cubic CaCoO3; DFT-PBEsol; cell parameter a 3.704 Å; mass density 4.804 g/cc; ⟨d_NN⟩ 2.005 Å; shortest Ca nearest-neighbour distance 2.619 Å; distance from Ca to its farthest first-shell neighbor 2.619 Å; vs measured: a = 3.734 Å (cubic perovskite)